DD-PBE0 on HSE06 geometries gives a nearest-neighbor O$_{\mathrm{i}}$–Zr$_{\mathrm{In}}$ pair in bixbyite In$_{2}$O$_{3}$ in #206 (charge 0, spin 1/2, on the In site with 6 O at a mean 2.19 Å, about C1 symmetry, nucleus: In with 6 O at 2.09 to 2.22 Å, 3.8 Å from the atom with the most spin) (remark: this charge is never the stable one) a C$_{Q}$(¹¹⁵In) of 147 MHz and a Voronoi spin population of the atom of 0.001 electrons.